Computed values

formula & space group & system & functional & remark & result \\
\hline
triclinic Ba$_2$NiTe$_4$O$_{10}$Cl$_2$ & P$\bar{1}$, triclinic & neutral tellurium monovacancy (3-fold site), 38-atom simulation cell & DFT (r2SCAN) & - & computed energy gap between occupied and unoccupied states 0.725 eV \\
cubic La$_5$Ru$_3$Al$_2$ & I2$_1$3, cubic & neutral aluminum monovacancy, 40-atom simulation cell & hybrid DFT (HSE06) & - & computed energy gap between occupied and unoccupied states 0.000 eV \\
monoclinic CsAuNH$_3$ & C2/c, monoclinic & substitutional barium impurity at the cesium site, 1/8 substitution & hybrid DFT (HSE06) & - & computed energy gap between occupied and unoccupied states 0.000 eV \\
monoclinic In$_3$Ga$_2$P$_2$Sb$_3$ & Cm, monoclinic & - & hybrid DFT (HSE06) & - & computed energy gap between occupied and unoccupied states 0.029 eV \\
rhombohedral Zn$_5$S$_3$Te$_2$ & R3m, rhombohedral & substitutional chlorine impurity at the sulfur site (site 3 of 3), 1/12 substitution & DFT-PBEsol & - & computed energy gap between occupied and unoccupied states 0.000 eV \\
Hg3ZnSeTe3 & R3m & Bi substituting for Te (next to 4 Hg), 1 in 12 & DFT (r2SCAN) & doubtful: the moment doesn't fit the electron count, so bands are partly filled on this k-mesh & computed energy gap between occupied and unoccupied states 0.000 eV \\
cubic MgZrF$_6$ & - & substitutional vanadium impurity at the zirconium site, 1/4 substitution & hybrid DFT (HSE06) & - & computed energy gap between occupied and unoccupied states 3.475 eV; total magnetic moment per cell 1 μB; largest on-site spin moment 0.964 μB \\
AgCd2GaS4 & Pmn21 & Ge substituting for S (site 1 of 3), 1 in 16 & evGW0@r2SCAN & - & computed energy gap between occupied and unoccupied states 1.132 eV \\
monoclinic SnGeBi$_2$Se$_5$ & Cm, monoclinic & substitutional copper impurity at the tin site, 1/4 substitution & hybrid DFT (HSE06) & - & computed energy gap between occupied and unoccupied states 0.000 eV \\
zinc-blende InAs & F$\bar{4}$3m, cubic & neutral indium monovacancy, 32-atom simulation cell & DFT (LDA) & - & computed energy gap between occupied and unoccupied states 0.000 eV \\
monoclinic Ag$_5$InF$_8$ & C2/m, monoclinic & neutral interstitial silver, 28-atom simulation cell & AM05 & - & computed energy gap between occupied and unoccupied states 0.000 eV \\
orthorhombic Ga$_4$PAs$_2$Sb & Amm2, orthorhombic & neutral phosphorus monovacancy, 32-atom simulation cell & DFT-PBEsol & - & computed energy gap between occupied and unoccupied states 0.000 eV \\
rhombohedral In$_7$AlAs$_8$ & R3m, rhombohedral & neutral indium monovacancy (site 5 of 7), 48-atom simulation cell & DFT (r2SCAN) & - & computed energy gap between occupied and unoccupied states 0.000 eV \\
rhombohedral Ti$_3$InN & R$\bar{3}$m, rhombohedral & substitutional silver impurity at the titanium site, 1/21 substitution & DFT (r2SCAN) & - & computed energy gap between occupied and unoccupied states 0.000 eV \\
trigonal W$_2$Mo$_2$S$_5$Te$_3$ & P3m1, trigonal & substitutional scandium impurity at the tungsten site (next to 6 S), 1/6 substitution & r2SCAN+rVV10 & - & computed energy gap between occupied and unoccupied states 0.000 eV \\
triclinic In$_5$Al$_2$As$_7$ & P1, triclinic & neutral indium-on-arsenic antisite (site 6 of 7), 28-atom simulation cell & DFT (r2SCAN) & - & computed energy gap between occupied and unoccupied states 0.000 eV \\
monoclinic In$_3$GaTe$_3$S & Cm, monoclinic & - & HISS & doubtful & computed energy gap between occupied and unoccupied states 0.047 eV \\
rhombohedral BiInF$_6$ & R$\bar{3}$, rhombohedral & neutral indium monovacancy, 32-atom simulation cell & DD-PBE0 & - & computed energy gap between occupied and unoccupied states 3.656 eV; total magnetic moment per cell 3 μB; largest on-site spin moment 0.305 μB \\
monoclinic SnGe$_5$Se$_3$Te$_3$ & Cm, monoclinic & substitutional indium impurity at the germanium site (site 2 of 5), 20% In doping & DFT-PBEsol & - & computed energy gap between occupied and unoccupied states 0.000 eV \\
triclinic In$_2$Ga$_5$P$_6$As & P1, triclinic & neutral phosphorus monovacancy (site 1 of 6), 42-atom simulation cell & DFT-PBEsol & - & computed energy gap between occupied and unoccupied states 0.000 eV; computed width of the largest electronic gap close to E$_F$ 0.245 eV \\
beta-InSe & P63/mmc & Au substituting for Se, 1 in 16 & r2SCANh & - & computed energy gap between occupied and unoccupied states 0.000 eV \\
monoclinic In$_5$Ga$_3$TeSe$_7$ & Pm, monoclinic & substitutional arsenic impurity at the selenium site (site 1 of 7), 14.3% As doping & optPBE-vdW & - & computed energy gap between occupied and unoccupied states 0.000 eV \\
hexagonal BaAuSb & P6$_3$/mmc, hexagonal & neutral antimony monovacancy, 24-atom simulation cell & AM05 & - & computed energy gap between occupied and unoccupied states 0.000 eV \\
Ba2UZnO6 & Fm-3m & Os substituting for U, 1 in 4 & LDA+U & - & computed energy gap between occupied and unoccupied states 0.000 eV \\